Calculated properties

Calculations on Hf2Zr2Pt3Au [I4mm] with r²SCAN yield a density of electronic states g(E) within roughly 0.4 eV on either side of the Fermi level of 0.801 states/eV per atom, a Hill shear modulus of 56.41 GPa, a Hill Young's modulus E$_{H}$ of 148.5 GPa, an E$_{mix}$ (ref. HfZrAu$_{2}$ and HfZrPt$_{2}$, both P4mm) of 17.52 meV atom⁻¹, a Poisson's ratio ν$_{H}$ in the Hill approximation of 0.316 and a speed of sound (longitudinal, polycrystalline) of 3.815 km/s. With optB88-vdW, we obtain for Ta$_{2}$WAu [Ama2, no. 40] a density of electronic states g(E) within roughly 0.4 eV on either side of the Fermi level of 1.071 states/eV per atom. With HSE, we obtain for Pt$_{2}$Cu [P3m1, no. 156] a density of electronic states g(E) within roughly 0.4 eV on either side of the Fermi level of 0.504 states/eV per atom. With DFT-LDA, we obtain for the $\mathrm{Si_{Ge}}$ defect (site 3 of 4) in Zr$_{2}$CuGe$_{4}$ [Cmcm, no. 63] (12.5% Si) a density of electronic states g(E) within roughly 0.4 eV on either side of the Fermi level of 0.301 states/eV per atom.